Simulation summary

| Compound | Case | Functional | Remark | Result |
|---|---|---|---|---|
| amorphous SiO2 with 4.1 OH per nm² | O atom (in C2H7OSi; bonded to H and Si; accepting an H bond from O) of the adsorbed product of the step O-SiMe2(NMe2)* + H2O → O-SiMe2(OH)* + HNMe2 (earlier: SiMe2(NMe2)2 binds at O-H and loses NMe2 as HNMe2), coverage 0.69 per nm² | r²SCAN ΔSCF on r²SCAN+rVV10 geometries | its lab check passed, but had no case like this; one small patch, and a learned potential made the glass; the surface is metastable, as it has a lower form; the product may have lower forms | core-level O 1s binding energy (from the vacuum level of the adsorbate-free surface, calibrated to one measured line) 538.62 eV; core-level O 1s binding-energy shift (relative to the substrate's own line) 0.42 eV; initial-state part of the O 1s shift (relative to the substrate's own line) 0.04 eV; final-state (screening) part of the O 1s shift (relative to the substrate's own line) 0.38 eV |
| clean (0001)-oriented α-Al2O3 surface | O atom (bonded to C, and to Al of the surface; one of 2 alike) of intact adsorbed CO2, adsorbed at an areal density of 0.73/nm² | PBEsol ΔSCF on r²SCAN+rVV10 geometries | - | core-level O 1s binding energy (from the vacuum level of the adsorbate-free surface, calibrated to one measured line) 538.23 eV; core-level O 1s binding-energy shift (relative to the substrate's own line) 2.77 eV |
| (-111)-oriented monoclinic HfO2 with a hydroxylated surface holding 2.3 terminal OH, 2.3 bridged OH and 2.3 H2O per square nanometre | surface O atom (bonded to H and 3 Hf; donating an H bond to O; 1.5 Å below the adsorbate-free surface's top heavy atom) beside reacted acetic acid (split into C2H3O2 (on Hf) and H (on O)), adsorbed at an areal density of 0.76/nm² | HSE06 ΔSCF on r²SCAN+rVV10 geometries | its lab check passed, but had no case like this; other products may be lower | core-level O 1s binding energy (from the vacuum level of the adsorbate-free surface, calibrated to one measured line) 536.28 eV; core-level O 1s binding-energy shift (relative to the substrate's own line) 1.56 eV |